DFT results

* SnGeSi2O8 in Pm, 2 + 2 superlattice: HSE06@PBE calculated Eg 4.19 eV
* Mo1 Se2 Te2 V1 in P3m1: rev-vdW-DF2 D_calc 6.850 g/cc, avg. NN distance rNN 2.585 angstrom, a 3.435 angstrom, cell parameter along the c axis 13.28 angstrom, mean bond length at the Te site for 3-fold coordination 2.717 angstrom
* N2 Nb1 Zr1 in C2/m: r2SCAN D_calc 7.779 g/cc, avg. NN distance rNN 2.230 angstrom, a 12.26 angstrom, b 3.073 angstrom, cell parameter along the c axis 5.335 angstrom, angle between the a and c axes of the conventional cell 115.7 degrees
* Hf3Zr3O2 in P321, 1 + 1 superlattice: revTPSS mean density of states in a window of roughly ±0.4 eV centred on EF 0.597 states/eV per atom
* Bi1 S1 Sb1 Te2, 2D sheet, two layers, parallel, Te over S: r2SCAN+rVV10 (remark: doubtful) calculated lowest direct band-gap energy E_dir 0.574 eV
* Al1 B1 Sb2 in P-4m2: PET-MAD-S 1.6 (machine-learned potential) V/N 23.5 A^3/atom
* Se1 Te1 W1, 2D sheet, two layers, parallel, Se over a hollow: r2SCAN+rVV10 (remark: doubtful) VBM depth below vacuum 4.05 eV
* Li1 Na1 Nb1 O6 Ta1 in R3, 2 + 2 superlattice: PBE (remark: doubtful: it includes the strain energy of another functional's geometry) ΔEf -2.57 eV atom⁻¹
* ScGaAlBP4 in Pm, 1 + 1 superlattice: PBE CBM effective mass 0.46 mₑ
* W2Re in Fmmm: TPSS mean density of states in a window of roughly ±0.4 eV centred on EF 0.754 states/eV per atom
* HfZrTi2Ge4 in Pmm2, 1 + 1 superlattice: PBE ΔEf -0.49 eV atom⁻¹
* As1 In4 P1 Sb2 in P222, 3 + 3 superlattice: PBE V/N 32.5 A^3/atom